{"formula": "gas-phase reaction Rh(allyl)(C2H4)2 + NH3 → Rh(NH2)(C2H4)2 + propene", "xc": "ωB97M-V//PBE0-D3(BJ)", "remark": "not checked against measurements; the saddle lies below the separated products; the barrier from the reactants' complex may be much higher", "activation enthalpy at 298 K (one step, from separated reactants) [kJ/mol]": 94.1, "Gibbs energy of activation at 298 K and 1 bar (one step, from separated reactants) [kJ/mol]": 141, "Gibbs energy of activation at 500 K and 1 bar (one step, from separated reactants) [kJ/mol]": 174, "Gibbs energy of activation at 700 K and 1 bar (one step, from separated reactants) [kJ/mol]": 206}
{"formula": "amorphous In-Ga-Zn-O (In:Ga:Zn = 1:2:1)", "case": "O atom (bonded to 1 In and 2 Ga; 2.95 Å from the defect) at an O vacancy holding one H (charge -1; as H on metal; the missing O was bonded to 3 In and 1 Ga; nearest metals Ga at 2.3 Å, In at 2.3 Å, In at 2.4 Å, In at 2.5 Å and Zn at 3.1 Å)", "xc": "LAK on r2SCAN geometries", "remark": "such values missed their lab check; a learned potential made the glass; it may ionize in a larger cell; metals trap two of the electrons, and in HSE06 such forms are almost never as stable as charge +1; includes a lasting rearrangement of the glass", "quadrupole coupling C_Q of ¹⁷O [MHz]": 4.75}
{"formula": "the bcc W(110) / about 10 Å of melt-quenched W2B / bcc W(110) junction", "case": "the lowest in energy of 3 small samples, listed from the bottom up, close-packed rows parallel", "xc": "r2SCAN + Landauer transport", "remark": "this method missed its lab check on sharp joins of pure metals; a learned potential made the glass; the film has reacted with the leads", "specific resistance [fΩ m²]": 3.05, "mean electron reflection probability [%]": 71.0, "Landauer conductance per area [×10¹⁵ S/m²]": 0.2325}
{"formula": "separation of gas-phase Sr(OH) into neutral Sr and OH fragments", "xc": "B2GP-PLYP-D3(BJ)//ωB97X-D3(BJ)", "remark": "not checked against measurements", "bond dissociation energy at 0 K [eV]": 4.05}
{"formula": "aqueous oxidation of the Si-Si bond of Si(SiH3)(SnH3)(OH)-SiH3 (a cluster model of SiGeSn) by HO2⁻", "case": "reactants plus 3 explicit H2O, etchant conc. 1 M, multistep oxidative route", "xc": "r2SCAN-D4/SMD//B3LYP-D4", "remark": "this method missed its lab check; a lower path may exist", "Gibbs energy barrier at 25 °C (largest rise from the reactants or any minimum reached first) [kJ/mol]": 43.4, "log10 of the Eyring rate per bond in s⁻¹ (25 °C, 1 mol/L of etchant)": 5.2}
{"formula": "freestanding (011)-oriented monoclinic ZrO2 (P21/c) thin film with a thickness of 8 cation layers", "case": "surface oxygen replaced by chlorine (2 Cl per O), 1 O exchanged per side per 38 Å²", "xc": "r2SCAN+rVV10", "remark": "not checked against measurements; the k-mesh can miss a band edge", "electron affinity (from the bulk band edge, mean of both faces) [eV]": 4.60}
{"formula": "Al-terminated D023 Al3Zr(101) with a flat, clean surface", "case": "cut with its top layer 0.49 Å above the next (Al) layer, termination variant 1, primitive surface cell", "xc": "r²SCAN", "remark": "not checked against measurements", "fraction of electrons reflected into another band": 0.30}
{"formula": "Cl-covered cubic TaN(100) at a coverage of 7.8 Cl atoms/nm², starting from the clean surface", "case": "reaction Cl(g) → Cl(surface), 0.77 nm² slab cell", "xc": "r2SCAN+rVV10", "remark": "not checked against measurements; r2SCAN+rVV10's magnetism here may be an artefact; the starting surface has a lower form", "mean reaction energy (from zero up to this coverage) [eV]": -4.12}
{"formula": "gaseous Ti(C5Me5)⁻", "case": "triplet, anion of: (pentamethylcyclopentadienyl)titanium", "xc": "B2GP-PLYP-D3(BJ)//ωB97X-D3(BJ)", "remark": "a ground state's spin is unsure", "electronic energy of the quintet relative to the triplet [eV]": 0.41}
{"formula": "an isolated pair of neutral N and Xe atoms", "case": "lowest electronic state found, relative to the separate atoms", "xc": "scalar-relativistic Hartree-Fock", "remark": "not checked against measurements", "interaction energy (0.5 Å apart) [eV]": 798.0, "interaction energy (0.6 Å apart) [eV]": 459.6, "interaction energy (0.7 Å apart) [eV]": 282.1, "interaction energy (0.8 Å apart) [eV]": 182.3, "interaction energy (0.9 Å apart) [eV]": 120.8, "interaction energy (1 Å apart) [eV]": 78.60}
{"formula": "Al-doped monoclinic Hf0.5Zr0.5O2 (P21/c) with Al on 6.25% of cation sites and charge-compensating vacancies on 1.56% of O sites", "case": "Hf15Zr15Al2O63 SQS supercell, one configuration, matched to the polar phase's (001) plane at +3% biaxial strain, own lowest-energy orientation", "xc": "LDA", "remark": "not checked against measurements", "shortest edge of the pseudocubic cell [Å]": 5.037, "middle edge of the pseudocubic cell [Å]": 5.127, "longest edge of the pseudocubic cell [Å]": 5.334}
{"formula": "Sn(NMe2)4 adsorbed on bare TiN(100)", "case": "coverage 0.86 per nm², reacted: split into SnC6H18N3 (on Ti) and C2H6N (on Ti), 1 Sn-N bond opened", "xc": "rev-vdW-DF2", "remark": "the same calculation in r2SCAN+rVV10 missed its lab check; other products may be lower", "reactive adsorption energy from the gas (negative if exothermic) [eV]": -4.19}
{"formula": "a-InGaZnO4 obtained at a quenching rate of 270 K ps⁻¹", "case": "O atom (bonded to 2 In and 2 Zn; 3.44 Å from the defect) at an O vacancy (charge 0; the missing O was bonded to 1 In, 1 Ga and 2 Zn; nearest metals Zn at 1.7 Å, Zn at 1.7 Å, Ga at 1.7 Å, In at 2.4 Å and In at 3.4 Å)", "xc": "r²SCAN", "remark": "not checked against measurements; a learned potential made the glass; includes a lasting rearrangement of the glass; with the core hole its sign may differ", "initial-state O 1s binding-energy shift (relative to its element's mean in the defect-free film) [eV]": -0.26, "initial-state O 1s binding-energy shift (relative to the same atom without the defect) [eV]": 0.01}
{"formula": "the gas-phase ion-pair formation e⁻ + TaCl3(NEtMe) → TaCl3⁻ + NEtMe⁺ (rearranged) + e⁻", "xc": "B2GP-PLYP-D3(BJ)//ωB97X-D3(BJ)", "remark": "not checked against measurements; a ground state's spin is unsure", "thermochemical threshold energy at 0 K [eV]": 7.93}
{"formula": "amorphous Ga-Zn mixed oxide with a molar Ga-to-Zn ratio of 2:1", "case": "Ga atom (neighbours O at 1.78, 1.87 and 1.89 Å; nearest metal Ga at 2.77 Å; 1.82 Å from the defect) with the most spin in its sphere at an O vacancy (charge +1; the missing O was bonded to 2 Ga and 2 Zn; nearest metals Ga at 1.8 Å, Ga at 2.0 Å, Zn at 2.5 Å, Zn at 2.5 Å and Zn at 2.8 Å)", "xc": "r²SCAN", "remark": "not checked against measurements; a learned potential made the glass; this method's Ga and In couplings were 30 to 70% too small in two measured radicals; the isotropic part lacks core polarization; this form is never the stable one in HSE06", "isotropic ⁶⁹Ga hyperfine coupling [MHz]": 1121, "principal ⁶⁹Ga hyperfine value (smallest in size) [MHz]": 1072, "principal ⁶⁹Ga hyperfine value (middle in size) [MHz]": 1074, "principal ⁶⁹Ga hyperfine value (largest in size) [MHz]": 1216}
{"formula": "gaseous SiMe3(OH)", "case": "name: hydroxytrimethylsilane", "xc": "binary-encounter-Bethe (BEB) theory on Hartree-Fock orbitals with an ωB97M-V threshold", "remark": "not checked against measurements", "total electron-impact ionization cross section at 12 eV [Å²]": 0.248, "total electron-impact ionization cross section at 15 eV [Å²]": 1.07, "total electron-impact ionization cross section at 20 eV [Å²]": 4.10, "total electron-impact ionization cross section at 30 eV [Å²]": 8.61, "total electron-impact ionization cross section at 50 eV [Å²]": 12.4, "total electron-impact ionization cross section at 70 eV [Å²]": 13.3}
{"formula": "Pca2₁ Hf0.5Zr0.5O2 with 6.25% Gd on cation sites, compensated by vacancies on 1.56% of O sites", "case": "ε = -2% (biaxial), (001) film, Hf15Zr15Gd2O63 SQS supercell, uniform P reversal, spacer and polar layers trading places", "xc": "HSE06 on r2SCAN+rVV10 geometries", "remark": "not checked against measurements", "switching barrier [meV per formula unit]": 48.7}
{"formula": "added Ba atom in a-SiCN:H (H content 39 at.%)", "case": "in charge state 0, mean value across supercells", "xc": "HSE06 on r2SCAN geometries", "remark": "not checked against measurements; the glass is a bond-switching model", "barrier to migrate 10 Å from its lowest site [eV]": 2.44}
{"formula": "m-HfO2", "case": "H-N pair (H_i–N_i), N↑ − N↓ equivalent to 1 μB at q = +1 and 0 μB at q = 0, higher-lying local minimum at q = +1", "xc": "HISS", "remark": "one charge is never the lowest (negative U); such values missed their lab check", "relaxation energy (charge +1, from the geometry of charge 0) [eV]": 1.65, "Huang Rhys factor (charge +1, from the geometry of charge 0)": 61, "effective phonon energy (charge +1, along the +1/0 configuration coordinate) [meV]": 24, "relaxation energy (charge 0, from the geometry of charge +1) [eV]": 1.96, "Huang Rhys factor (charge 0, from the geometry of charge +1)": 54, "effective phonon energy (charge 0, along the +1/0 configuration coordinate) [meV]": 33}
{"formula": "an extra Li atom in amorphous SiOCN with 11% H", "case": "charge 0, mean over cells' lowest sites", "xc": "r²SCAN", "remark": "the glass is a bond-switching model; charge or spin leaves the guest in some cells", "Bader charge of Li [e]": 0.91, "net spin moment [μB]": 1}
{"formula": "Si(100)-(2×1), with one F on each dimer atom", "case": "N atom (in N2, which has no bond to the surface; bonded to N; one of 2 alike) of reacted N2O (split into N2 (with no bond to the surface) and O (on Si)), coverage 0.85 per nm²", "xc": "r2SCAN ΔSCF on r2SCAN+rVV10 geometries", "remark": "not checked against measurements; other products may be lower; less sure, as electrons probably drifted into a level that the hole pulls down", "core-level N 1s binding-energy shift (relative to N bonded to N in gaseous N2O) [eV]": -0.14, "final-state (screening) part of the N 1s shift (relative to N bonded to N in gaseous N2O) [eV]": -0.84}
{"formula": "Mo(110), with half a layer of O in threefold hollows (2×1)", "case": "F atom (bonded to C; one of 3 alike) of intact adsorbed hexafluorobutadiene, coverage 0.89 per nm²", "xc": "PBEsol ΔSCF on r2SCAN+rVV10 geometries", "remark": "its lab check passed, but had no case like this; a bond of the surface opens", "core-level F 1s binding energy (from the Fermi level, calibrated to one measured line) [eV]": 685.98}
{"formula": "HF/H3PO4-induced Si–O scission in Si(OH)3-OSi(OH)3 (a cluster mimicking SiO2) in aqueous medium", "case": "3 more waters included explicitly, 1 mol dm⁻³ etchant with its components already associated, proceeds associatively", "xc": "PBE0-D3(BJ)/SMD//B3LYP-D4", "remark": "this method missed its lab check", "Gibbs energy barrier at 25 °C (largest rise from the reactants or any minimum reached first) [kJ/mol]": 54.4, "log10 of the Eyring rate per bond in s⁻¹ (25 °C, 1 mol/L of preassociated etchant)": 3.3}
{"formula": "α-Al2O3", "sg": "R-3c, no. 167", "case": "C dopant on an O site (C_O), charge-state-specific ground-state geometry", "xc": "DD-r2SCAN", "remark": "the supercell may bias an open shell's anisotropy; not checked against measurements", "lowest principal value of the elastic dipole (positive if it expands the crystal) (charge 0) [eV]": 4.6, "middle principal value of the elastic dipole (positive if it expands the crystal) (charge 0) [eV]": 4.9, "highest principal value of the elastic dipole (positive if it expands the crystal) (charge 0) [eV]": 18.0}
{"formula": "[Fe(NO3)(OH)(H2O)4]+ in aqueous media", "case": "octahedral, sextet, ligand bound by 1 O; ligand, in any protonation state: nitrate", "xc": "ωB97M-V/SMD//B3LYP-D4 with no outer waters", "remark": "a structure keeps a stray imaginary mode", "Wiberg bond order from Fe to the ligand's O": 0.25, "Wiberg bond order from Fe to hydroxide": 0.71, "lowest Wiberg bond order from Fe to water": 0.18, "highest Wiberg bond order from Fe to water": 0.21}
{"formula": "alpha-quartz SiO2", "sg": "P3221", "case": "interstitial Si, charge +3, spin 1/2, about C1 symmetry, nucleus: O with 3 Si at 1.72 to 1.78 Å, 1.78 Å from the atom with the most spin", "xc": "DD-PBE0 on HSE06 geometries", "remark": "this charge is never the stable one", "isotropic ¹⁷O hyperfine coupling a [MHz]": -59.6, "axial ¹⁷O hyperfine coupling b (A∥ = a + 2b) [MHz]": -8.46, "quadrupole coupling eQVzz/h of ¹⁷O [MHz]": 6.10, "net spin on the atom (in its Voronoi cell) [electrons]": 0.054}
{"formula": "BN", "sg": "P63/mmc, no. 194", "case": "cleavage on the (0001) plane, hexagonal layered crystal, split across a 3.26 Å gap between atomic planes, exposing boron and nitrogen on each side", "xc": "rev-vdW-DF2 on rescaled r2SCAN+rVV10 geometries", "remark": "not checked against measurements", "relaxed work of separation (both faces together, in the 1×1 cell) [J/m²]": 0.372, "rigid work of separation (both faces together, unrelaxed) [J/m²]": 0.373, "peak traction (in rigid separation, estimated at r2SCAN+rVV10's peak opening) [GPa]": 2.15}
{"formula": "alpha-Ga2O3", "case": "Li at an interstitial site (Li_i), q = +1, w/o free-carrier scattering, directional avg.", "xc": "r2SCAN + T-matrix and Boltzmann transport", "remark": "this method missed its lab check on dopants that give free carriers; the defect's scattering is probably a little low", "lattice thermal conductivity at 300 K (1e17 defects/cm³) [W/(m K)]": 16.3, "lattice thermal conductivity at 300 K (1e18 defects/cm³) [W/(m K)]": 16.3, "lattice thermal conductivity at 300 K (1e19 defects/cm³) [W/(m K)]": 16.2, "lattice thermal conductivity at 300 K (1e20 defects/cm³) [W/(m K)]": 15.3, "lattice thermal conductivity at 300 K (1e21 defects/cm³) [W/(m K)]": 11.3}
{"formula": "dissociative electron attachment to gas-phase ReH4 yielding H⁻ and ReH3", "xc": "CCSD(T)//ωB97X-D3(BJ)", "remark": "not checked against measurements; a ground state's spin is unsure", "thermochemical threshold energy at 0 K [eV]": 2.00}
{"formula": "h-BN on monolayer MoS2", "case": "N atom (bonded to 3 B at 1.44 Å; 1.8 Å into the h-BN from the interface) in a stack", "xc": "HSE06 ΔSCF on HSE06+D3(BJ) geometries", "remark": "atoms' shifts narrowly missed their lab check; one small model of the interface", "core-level N 1s binding-energy shift (relative to the mean line inside the h-BN) [eV]": -0.08}
{"formula": "gaseous GeO(OH)", "case": "name: hydroxooxogermanium", "xc": "ωB97M-V without VV10//ωB97X-D3(BJ)", "remark": "not checked against measurements", "mean static electronic polarizability [Å³]": 6.40}
{"formula": "layered hexagonal (held flat) GaN with Sc on 50% of the cation sites", "case": "stress-free, one quasi-random Ga24Sc24N48 cell", "xc": "HSE06 on r2SCAN+rVV10 geometries", "remark": "not checked against measurements", "highest filled level relative to the wurtzite phase's (aligned at the anions) [eV]": 0.88, "lowest empty level relative to the wurtzite phase's (aligned at the anions) [eV]": -0.43}